Simulation summary

compound & symmetry & theory & calculated bandgap [eV] \\
\hline
CeZnV2O8 & C2/m & HSE06 & 3.6 \\